| formula | case | method | remark | net Bader charge per area of the C [e/nm²] |
|---|---|---|---|---|
| bcc Mo(001)/C (6.7 atoms/nm²)/bcc Mo(001) interface | lower layer first, close-packed rows parallel | DFT (r2SCAN) | an idealized interface; a lower electronic state may exist | -10.6 |